First-principles data

According to r²SCAN, Ra3MoO6 in Fm-3m has a net spin moment of 0.00 μB per atom.
At the Boltzmann equation in the hybrid HSE06 level, tetragonal CsTbTe4 in P4/nbm shows a coherence fraction κC/κL at 300 K (HSE06, BTE) of 8.82 %, a κph anisotropy ratio (max/min, 300 K, HSE06-BTE) of 2.91, a smallest eigenvalue of κ_lat (HSE06, phonon BTE, T = 300 K) of 0.42 W m⁻¹ K⁻¹, a mean phonon Γ/ω (HSE06, 300 K) of 2.7 % and an average lattice thermal conductivity at 300 K (HSE06) of 0.956 W m⁻¹ K⁻¹.
According to r²SCAN, orthorhombic CsAuO2 in Cmcm has a mean atomic volume of 24.7 Å^3/atom.
According to a fit to the RPA's screening (on r2SCAN's bands), ilmenite-type NaNbO3 in R-3 has an inverse screening length of 1.36 Å⁻¹.